Computed values

Crystal & Space group & System & Theory & Shortest Pd–N distance around Pd (×4) [Å] & Radial force constant k_r between Pd and each of its 4 nearest N neighbours [eV/Å²] \\
\hline
wurtzite GaN & #186 & point defect Pd_Ga, neutral defect with 3 unpaired electrons & HSE06 & 2.08 & 6.7 \\